DFT results

tetragonal RuMnSrAs2 (I-4m2, No. 119) was studied in DFT-r2SCAN, where its quadrupole coupling size (Mn) equals 25.7 MHz, its highest NQR line (Mn) equals 7.21 MHz, its field gradient Vzz (Ru) equals 2.51 ×10²¹ V/m², its field gradient's asymmetry (Ru) equals 0.20, its quadrupole coupling size (Ru) equals 27.9 MHz and its highest NQR line (Ru) equals 8.30 MHz.
Within r²SCAN+U, trigonal NpBaCsBr6 (P-31c, No. 163) is found to have a quadrupole coupling size (Ba) of 25.4 MHz, a highest NQR line (Ba) of 12.7 MHz, a field gradient Vzz (Br) of 6.30 ×10²¹ V/m², a field gradient's asymmetry (Br) of 0.78, a quadrupole coupling size (Br) of 47.0 MHz and a highest NQR line (Br) of 25.8 MHz.
Within DFT-r2SCAN, Sr2InOsO6 (P21/c) is found to have a quadrupole coupling size (In) of 15.6 MHz and a highest NQR line (In) of 2.52 MHz.
Within r²SCAN+rVV10, orthorhombic CuGdSrTe2Se (Cmcm, No. 63) is found to have a quadrupole coupling size (Gd) of 79.9 MHz, a highest NQR line (Gd) of 40.9 MHz, a field gradient Vzz (Cu) of -0.42 ×10²¹ V/m², a field gradient's asymmetry (Cu) of 0.67, a quadrupole coupling size (Cu) of 2.23 MHz and a highest NQR line (Cu) of 1.20 MHz.
monoclinic Ca2BaF6 (C2/m, No. 12) was studied in DFT-r2SCAN, where its quadrupole coupling size (Ca) equals 2.05 MHz and its highest NQR line (Ca) equals 0.427 MHz.
ZrNiAl3 (P21/m) was studied in DFT-r2SCAN, where its quadrupole coupling size (Ni) equals 11.4 MHz and its highest NQR line (Ni) equals 5.83 MHz.
Within r²SCAN+rVV10, monoclinic Ga2Ba2As2P (C2/m, No. 12) is found to have a quadrupole coupling size (Ga) of 9.99 MHz, a highest NQR line (Ga) of 5.00 MHz, a field gradient Vzz (As) of 13.2 ×10²¹ V/m², a field gradient's asymmetry (As) of 0.82, a quadrupole coupling size (As) of 99.5 MHz and a highest NQR line (As) of 55.0 MHz.
Within r²SCAN+U, MgV4Sb2(PO4)6 (C2) is found to have a quadrupole coupling size (Sb) of 177 MHz and a highest NQR line (Sb) of 52.9 MHz.